Simulation summary

crystal & space group & functional & cell volume per atom [Å^3/atom] \\
\hline
tetragonal intermetallic ScAuAg & I4mm & DFT-HSE06 & 18.5 \\
Tl2Au2Se3S & Amm2 & DFT-r2SCAN & 27.1 \\